Computed values

Calculations on a Zn atom (bonded to 5 O at 1.93 to 2.39 Å) in low-density a-InGaZnO4 model with ρ = 5.24 g·cm⁻³ (pristine, quenched model 2) with r2SCAN (remark: such values missed their lab check; a learned potential made the glass) yield a C_Q (e²qQ/h) of ⁶⁷Zn of -24.5 MHz and a ηQ of 0.84.